Computed values

Q: What does r2SCAN+rVV10+SOC give for ordered AuAlSe0.5S1.5 (No. 6)?
A: The volume is 22.9 Å³/atom.

Q: What does HSE06 give for Nb3RuCN2 (No. 71)?
A: The theoretical band gap is 0.00 eV.

Task: estimate the PBEsol result for Ta4CO (No. 12).
Answer: lowest optical phonon at the zone centre (negative if imaginary) 55.45 cm⁻¹

Q: What does r2SCAN+rVV10+SOC give for Cs2WO2S2 (No. 15) ((001) in-plane biaxial strain of -0.75%)?
A: The energy relative to the unstrained cell is 0.467 meV/atom and the mean in-plane stress, positive in tension is -0.354 GPa.

Task: estimate the PET-OMat-S (machine-learned potential) result for TiTaInC (P63mc).
Answer: lowest optical phonon at the zone centre (negative if imaginary) 57.91 cm⁻¹

Task: estimate the SG4 result for La3Zn2Al (No. 123).
Answer: formation energy -0.29 eV/atom

Task: estimate the r²SCAN result for RbBaSrO6I (No. 146).
Answer: theoretical band gap 2.93 eV

Q: What does RS-DDH give for Zn5S4Se (Imm2)?
A: The theoretical smallest direct gap is 3.164 eV.